Ho-Th compound Ho₈Th in I4/mmm by anisotropic Eliashberg theory in r2SCAN => superconducting temperature by anisotropic Eliashberg theory in r2SCAN 4.4 K
ScHfTi in P-6m2 by r²SCAN => bulk modulus 79 GPa
Hf₂(CN₂)F₆ in P4₂/mcm by r2SCANh => static permittivity 14.2
VTc2Si in P4/mmm, (110) surface by GGA-PBEsol => work function 4.77 eV
NaCdSb in Pbca by r²SCAN => volume 26.7 Å³/atom
Zr4B6S in P63/mmc by GGA-PBEsol => energy of formation -1.20 eV/atom
MgB₂C₂ in Cmce by r²SCAN => net moment 0.00 μB/atom
La-Cu-In compound La₂Cu₂In in P4/mbm by r²SCAN => bulk modulus 62 GPa
InSiSe in R3̄m by r²SCAN => density 4.52 g/cm³, energy above competing phases 42 meV/atom, cohesive energy 3.61 eV/atom
strontium gadolinium thorium arsenide (SrGd₂ThAs₄) in P2/c by r2SCAN+rVV10 (remark: the magnetic order is undecided) => largest atomic moment 7.03 μB, magnetisation 0.00 T, lead of parallel spins over the best other order -3 meV per magnetic atom
PF3 in Pnma by HSEsol => computed band gap 7.31 eV
chalcopyrite BeSnP₂ (100) by r²SCAN => surface energy 0.99 J/m2
titanium tungsten oxide (TiW₃O₈) in P6₃mc by r2SCANh => energy of formation -2.30 eV/atom
Cu-Au-Al compound CuAuAl₄ in P4/mmm by r²SCAN => volume 16.9 Å³/atom
Be₂B₂O₅ in Pna2₁ by r²SCAN => energy of formation -2.75 eV/atom
Zr4Pd4Sn3Sb in P-43m by r²SCAN => volume 21.5 Å³/atom